crystal & symmetry & case & method & remark & result \\
\hline
defect chalcopyrite zinc thiogallate & - & - & DFT-r2SCAN & - & dν/dP of the highest-wavenumber mode 7.9 cm-1/GPa; Grüneisen parameter γi of the highest-wavenumber mode 1.11; smallest Gruneisen parameter of phonon modes at 50 cm-1 and above 0.1; bulk modulus of elasticity 51 GPa \\
SrRuO4 & I41/amd & at 300 K & DFT-r2SCAN & - & upper cut-off frequency enclosing 50% of the integrated spectral thermal conductivity κ(ω) 48 cm-1; upper cut-off frequency enclosing 90% of the integrated spectral thermal conductivity κ(ω) 122 cm-1 \\
layered hexagonal MgMoN2 & - & negative charge carriers (e⁻) & r²SCAN with spin–orbit coupling & The undoped crystal's own electrons and holes change the coefficient by 10 μV/K or more up to 10¹⁹ per cm³ at 900 K, and the second set's often at heavier doping and lower temperature too. Those values hang on the gap, and on giving electrons and holes the same relaxation time. r2SCAN usually makes a gap too narrow. HSE06 gives these bands a gap of 1.24 eV & thermoelectric power at 900 K and a carrier density of 1e+18 cm⁻³ -302 μV K⁻¹; thermoelectric power at 900 K and a carrier density of 1e+19 cm⁻³ -509 μV K⁻¹; thermoelectric power at 900 K and a carrier density of 1e+20 cm⁻³ -322 μV K⁻¹; thermoelectric power at 900 K and a carrier density of 1e+21 cm⁻³ -139 μV K⁻¹ \\
monoclinic F7 Sn1 Y1 & P21/c, monoclinic & at 300 K & DFT-r2SCAN & - & wavenumber below which modes carry 50% of the heat in a polycrystal with 100 nm grains 50 cm-1; wavenumber below which modes carry 90% of the heat in a polycrystal with 100 nm grains 202 cm-1 \\
orthorhombic strontium scandate & Cmcm, orthorhombic & holes & HSE06 with spin–orbit coupling & - & maximum S²σ/τ at 300 K 17 ×10¹⁰ W/(m K² s); maximum S²σ/τ at 600 K 32 ×10¹⁰ W/(m K² s); maximum S²σ/τ at 900 K 39 ×10¹⁰ W/(m K² s) \\
monoclinic Mn2 S6 Te1 & C2/m, monoclinic & at 300 K & r²SCAN+rVV10 & - & median group velocity vg of the heat carriers in the direction of maximum thermal conductivity 2.6 km s⁻¹; median phonon scattering time for heat-carrying modes in the direction of best heat conduction 11 ps \\
Rb2Mg(H2P2O7)2·2H2O & P-1 & - & DFT-r2SCAN & - & calculated Eg 6.14 eV \\
monoclinic potassium dithiomolybdate & C2/c, monoclinic & - & DFT-HSE06 & - & high-frequency relative permittivity 3.41; index of refraction 1.85; birefringence δ 0.320; below-bandgap Fresnel reflectance 0.088; electronic polarizability volume 16.7 Å³ per formula unit \\
monoclinic Fe1 O10 P2 Ti2 & P21/c, monoclinic & at 600 K & r²SCAN+U & - & intragrain lattice thermal conductivity along a for a grain size of 100 nm 2.1 W/mK; b-axis κph within one 100 nm crystallite 2.1 W/mK; grain-interior phonon thermal conductivity parallel to c at 100 nm grain size 2.0 W/mK \\
orthorhombic cobalt carbonate & Pnma, orthorhombic & at 300 K & r²SCAN+U & - & upper cut-off frequency enclosing 50% of the integrated spectral thermal conductivity κ(ω) 88 cm-1; upper cut-off frequency enclosing 90% of the integrated spectral thermal conductivity κ(ω) 199 cm-1 \\
La2Hf2O5Se2 & I4/mmm & at 600 K & DFT-r2SCAN & - & median group velocity vg of the heat carriers in the direction of maximum thermal conductivity 2.0 km s⁻¹; median phonon scattering time for heat-carrying modes in the direction of best heat conduction 6.5 ps \\
CsSr2Nb3O10 & P4/mmm & - & DFT-r2SCAN & has imaginary modes; without LO-TO splitting & highest Γ-point phonon frequency 944 cm-1 \\